When Ba2Zn3Al (space group Cm) is calculated with PBEsol+D3(BJ) (remark: doubtful: it includes the strain energy of another functional's geometry), the energy of formation is -0.15 eV per atom.

When Ag0.5Au0.5 (alloy, Fm-3m) is measured, the formation enthalpy is -0.0412 eV/atom (solid solution). We ran PBEsol on AuAg (space group I41/amd) and found that its energy of formation is -0.06 eV per atom.

When Nb₄Ti₂C₃ (space group #164) is calculated with r2SCAN, the energy of formation is -0.65 eV per atom.

When Bi₄O₂S₂TeSe (space group #8) is calculated with PBEsol (remark: doubtful: it includes the strain energy of another functional's geometry), the energy of formation is -0.60 eV per atom.

When TiCr2 (space group Fd-3m) is calculated with OFR2, the energy of formation is -0.09 eV per atom.

We ran WC on ordered Ti₅Al₀.₅Ga₀.₅ (space group #12) (remark: doubtful: it includes the strain energy of another functional's geometry) and found that its energy of formation is -0.18 eV per atom.

When half-Heusler AlLiSi is calculated with PET-OMAD-S (machine-learned potential), the energy of formation is -0.21 eV per atom.

When Ti₄C₂PS (space group #187) is calculated with r2SCAN, the energy of formation is -1.32 eV per atom.

We ran r2SCAN on Li₃Fr₂I₂Br₃ (space group #12) and found that its energy of formation is -1.81 eV per atom.

We ran r2SCAN on ordered Ga₀.₂₅Al₀.₁₂₅In₀.₆₂₅N (space group #1) and found that its energy of formation is -0.40 eV per atom.

We ran HSE06 on NaLaOSe (space group #129) (remark: doubtful: it includes the strain energy of another functional's geometry) and found that its energy of formation is -2.43 eV per atom.

We ran LAK on ordered HfS₀.₅SeTe₀.₅ (space group #156) (remark: doubtful: it includes the strain energy of another functional's geometry) and found that its energy of formation is -1.39 eV per atom.

We ran r2SCAN on GaMoTa₂ (space group #123) and found that its energy of formation is -0.20 eV per atom.

When TiBa₂LiO₆ (space group #225) is calculated with HSE06 (remark: doubtful: it includes the strain energy of another functional's geometry), the energy of formation is -2.09 eV per atom.

We ran SevenNet-0 (machine-learned potential) on PdGaAl (space group F-43m) and found that its energy of formation is -0.57 eV per atom.

We ran mBEEF on Mn₃Nb₂Ge (space group #166) (remark: doubtful: it includes the strain energy of another functional's geometry) and found that its energy of formation is -0.14 eV per atom.

When ordered In₀.₂Al₀.₈P₀.₈As₀.₂ (space group #160) is calculated with MACE-MPA-0 (machine-learned potential), the energy of formation is -0.50 eV per atom.

When ordered Cd₀.₅Hg₀.₅Se (space group #8) is calculated with PBEsol, the energy of formation is -0.38 eV per atom.

When Al₂Zn₂MgCa (space group #164) is calculated with PBEsol, the energy of formation is -0.18 eV per atom.

We ran vdW-DF3-opt1 on CdRb₂F₄ (space group #139) (remark: doubtful: it includes the strain energy of another functional's geometry) and found that its energy of formation is -2.63 eV per atom.

Measurements on Y2Zr2O7 (Fm-3m) find a formation enthalpy of -985.18 kcal/mol (298 K). We ran optB86b-vdW on Y2Zr2O7 (space group C2/m) (remark: doubtful: it includes the strain energy of another functional's geometry) and found that its energy of formation is -3.66 eV per atom.

In the lab, SiO2 (P3221) shows a formation enthalpy of -910.7 kJ/mol, or -3.146 eV/atom (alpha quartz, single crystal, 298.15 K). We ran r2SCAN on alpha-quartz SiO₂ and found that its energy of formation is -3.06 eV per atom.

We ran r²SCAN+rVV10 on Pd₂YAg (space group #123) and found that its energy of formation is -0.61 eV per atom.

We ran PET-OMAD-S (machine-learned potential) on LaZn₂Si₂ (space group #123) and found that its energy of formation is -0.42 eV per atom.

We ran PBEsol on Zn₃HgCd₂S₆ (space group #156) and found that its energy of formation is -0.63 eV per atom.

We ran PBEsol on BaSrAg2Se3 (space group Cm) and found that its energy of formation is -1.19 eV per atom.

We ran MACE-MPA-0 (machine-learned potential) on Mg₄KSb₃ (space group #123) and found that its energy of formation is -0.44 eV per atom.

We ran r2SCAN on Ni₃Sc₂Ca (space group #123) and found that its energy of formation is -0.31 eV per atom.

When SnZn₃Ba₂ (space group #25) is calculated with PBEsol, the energy of formation is -0.32 eV per atom.

We ran HSE06 on ReRu2 (space group P63/mmc) (remark: doubtful: it includes the strain energy of another functional's geometry) and found that its energy of formation is -0.09 eV per atom.

We ran optB88-vdW on RuMg₂H₆ (space group #225) and found that its energy of formation is -0.36 eV per atom.

We ran LAK on NbTa₂GeSi₅ (space group #5) (remark: doubtful: it includes the strain energy of another functional's geometry) and found that its energy of formation is -0.33 eV per atom.